| compound | system | method | remark | harmonic frequency [cm-1] |
|---|---|---|---|---|
| α-cristobalite SiO2(101) with 4.9 single silanols per nm² | band of the antisymmetric N-C stretch of CH2 bonded to C and N (mixed with the skeletal bend at CH2 bonded to two C; one mode per cell) at the reacting site after the step O-H* + SiMe3(NC4H8) → O-SiMe2(NC4H8)* + CH4, 1.6 nm² cell | GGA-PBEsol | such values missed their lab check in r2SCAN+rVV10; the product may have lower forms | 1073 |